First-principles data

Ni_Y in cubic Y₂O₃ [Ia3̄] (charge 0, spin 1/2, on the Y site with 6 O at a mean 2.28 Å, about Ci symmetry, nucleus: Ni with 4 O at 2.00 Å, part of the defect and with the most spin) was studied in DD-PBE0 on HSE06 geometries (remark: transition-metal guests' couplings missed their lab check; the orbital term is left out, and may be large), where its axial nickel-61 hyperfine coupling constant b (convention A∥ = a + 2b) equals -57.6 MHz.